Calculated properties

Tungsten at the hafnium position (W_Hf) in hafnium oxide (Pca21) (net spin moment: 1 μB for charge +1, 2 μB for charge 0) was studied in HSE06 + one-dimensional multiphonon theory (remark: other routes probably dominate; such values missed their lab check badly, and real capture can be far faster), where its electron-capture cross section of the +1 charge state at 300 K, direct multiphonon process equals 7.7e-21 cm², its electron-capture cross section of the +1 charge state at 150 K, direct multiphonon process equals 2.5e-21 cm², its electron-capture cross section of the +1 charge state at 450 K, direct multiphonon process equals 4.4e-20 cm², its electron trapping coefficient at 300 K via direct multiphonon emission, trap charge state +1 prior to capture equals 6.5e-14 cm³/s and its local Arrhenius activation energy of the electron-capture cross-section σn at about 300 K, trap charge +1 before capture equals 0.09 eV.
An oxygen vacancy defect next to carbon at the oxygen position (Vac_O–C_O) in β-gallium oxide (C2/m) (at O sites with 3 Ga neighbors (average 1.91 Å) and 4 Ga neighbors (average 2.01 Å), spin moment 1 μB in the +1 charge state and 0 μB in the 0 charge state, with the +1 charge state in a metastable structure) was studied in HISS + one-dimensional multiphonon theory with HSE06 coupling (remark: one charge is never the lowest (negative U); other routes probably dominate; depends on where the coupling is taken; such values missed their lab check badly, and real capture can be far faster), where its electron-capture cross section of the +1 charge state at 300 K, direct multiphonon process equals 5e-17 cm².
Beryllium at the silicon position (Be_Si) in 3C-silicon carbide (net spin moment: 1 μB for charge -1, 0 μB for charge -2) was studied in r2SCAN + one-dimensional multiphonon theory with HSE06 coupling (remark: from an extrapolated curve; other routes probably dominate; near or past the s-wave limit, so it only shows fast capture; such values missed their lab check badly, and real capture can be far faster), where its hole trapping cross-section at 300 K, direct multiphonon mechanism, trap charge -2 before capture equals 1.2e-13 cm².
Ir on Si's site in diamond cubic Si (Fd-3m) (net spin 1 μB at charge 0 and 0 μB at charge -1) was studied in r2SCAN + one-dimensional multiphonon theory with HSE06 coupling (remark: one charge would lose its carrier to a band; such values missed their lab check badly, and real capture can be far faster), where its electron-capture cross section of the 0 charge state at 300 K, direct multiphonon process equals 2.5e-16 cm².
Within DD-r2SCAN + one-dimensional multiphonon theory with HSE06 coupling, a gallium vacancy defect next to hafnium at the indium position (Vac_Ga–Hf_In) in IGZO (P2/m) (cations ordered, In site with 6 O at a mean 2.19 Å, net moment 0 μB at charge +2 and 1 μB at charge +1, taken in its metastable configuration at charge +2 and at charge +1) (remark: the same atoms are lower as another defect; the spin is unsure; may be a broken-symmetry spin state; the carrier changes its orbital on the way; from an extrapolated curve; such values missed their lab check badly, and real capture can be far faster) is found to have a hole trapping cross-section at 300 K, direct multiphonon mechanism, trap charge +1 before capture of 2e-18 cm².
Hafnium at the aluminum position (Hf_Al) in theta-alumina (at the Al site with 6 O neighbors (average distance 1.93 Å), spin moment 0 μB in the +1 charge state and 1 μB in the 0 charge state) was studied in HISS + one-dimensional multiphonon theory with HSE06 coupling (remark: near or past the s-wave limit, so it only shows fast capture; such values missed their lab check badly, and real capture can be far faster), where its electron-capture cross section of the +1 charge state at 300 K, direct multiphonon process equals 1e-12 cm².
Within DD-r2SCAN + one-dimensional multiphonon theory with HSE06 coupling, Fe on Ti's site in anatase TiO2 (I41/amd) (net spin 4 μB at charge 0 and 5 μB at charge -1) (remark: the host also self-traps holes; from an extrapolated curve; other routes probably dominate; such values missed their lab check badly, and real capture can be far faster) is found to have a hole trapping cross-section at 300 K, direct multiphonon mechanism, trap charge -1 before capture of 5.3e-17 cm².
Within HISS + one-dimensional multiphonon theory with HSE06 coupling, Ag on In's site in bixbyite In2O3 (Ia-3) (on the In site with 6 O neighbours at a mean 2.18 Å, net spin 0 μB at charge +2 and 1 μB at charge +1) (remark: a lower electronic state was found; from an extrapolated curve; other routes probably dominate; depends on where the coupling is taken; such values missed their lab check badly, and real capture can be far faster) is found to have an electron-capture cross section of the +2 charge state at 300 K, direct multiphonon process of 6.2e-22 cm².
Fe on Ga's site next to interstitial N in wurtzite GaN (P63mc) (net spin 4 μB at charge +2 and 3 μB at charge +1) was studied in HISS + one-dimensional multiphonon theory with HSE06 coupling (remark: may be a broken-symmetry spin state; other routes probably dominate; such values missed their lab check badly, and real capture can be far faster), where its hole trapping cross-section at 300 K, direct multiphonon mechanism, trap charge +1 before capture equals 9.2e-20 cm².
Within r2SCAN + one-dimensional multiphonon theory with HSE06 coupling, selenium at the oxygen position (Se_O) in monoclinic zirconia (P21/c) (at the O site with 3 Zr neighbors (average distance 2.09 Å), spin moment 0 μB in the +8 charge state and 1 μB in the +7 charge state) (remark: it has rearranged away from the named sites; one charge is never the lowest (negative U); an unsure charge correction; other routes probably dominate; depends on where the coupling is taken; such values missed their lab check badly, and real capture can be far faster) is found to have an electron-capture cross section of the +8 charge state at 300 K, direct multiphonon process of 2.1e-22 cm².
Pd on Mg's site in MgO (Fm-3m) (net spin 1 μB at charge -1 and 0 μB at charge -2) was studied in HISS + one-dimensional multiphonon theory with HSE06 coupling (remark: depends on where the coupling is taken; such values missed their lab check badly, and real capture can be far faster), where its electron-capture cross section of the -1 charge state at 300 K, direct multiphonon process equals 6e-18 cm².
Gold at the gallium position (Au_Ga) in zinc blende gallium arsenide (F-43m) (net spin moment: 3 μB for charge +1, 2 μB for charge 0) was studied in HISS + one-dimensional multiphonon theory with HSE06 coupling (remark: the spin is unsure; such values missed their lab check badly, and real capture can be far faster), where its hole trapping cross-section at 300 K, direct multiphonon mechanism, trap charge 0 before capture equals 5.5e-15 cm².